## M'-YTaO$_{4}$ (space group P2/c), neutral interstitial H, simulation box of 24 atoms
RPBE results
total spin magnetic moment of the cell: 1 Bohr magnetons
largest local magnetic moment (spin contribution): 0.438 Bohr magnetons